Simulation summary

transition-state theory on r2SCAN+rVV10 run on amorphous SiO₂ surface with an OH density of 4.1 nm⁻², reaction O-H* + MoO2Cl2 → O-MoO2Cl* + HCl at a full inhibitor layer of pinacolborane (bound by HBpin + H* → BC6H12O2* + H2; 2.8 per nm²), 1.45 nm² cell, gas at 10 Pa (remark: not checked against measurements; one patch of a glass that a learned potential made; the reference layer relaxed to a lower form; the slab has a lower form; with estimated vibrations) finished: log10 of the net rate per site in s⁻¹, ignoring competing reactions (250 °C) = -12.3, log10 of the net rate per site in s⁻¹, ignoring competing reactions (400 °C) = -9.6, log10 of the net rate per site in s⁻¹, ignoring competing reactions (550 °C) = -7.8
one-shot HSE06 on r2SCAN+rVV10 orbitals and geometries run on free-standing (111) slab of polar orthorhombic (Pca21) HfO₂ with 5 cation layers, polar axis c, with 2 H2O taken up on each face per 45 Å² cell (remark: not checked against measurements; sensitive to the arrangement of H; the k-mesh can miss a band edge) finished: electron affinity (from the bulk band edge, polarization's positive face) = 0.94 eV, electron affinity (from the bulk band edge, polarization's negative face) = 2.58 eV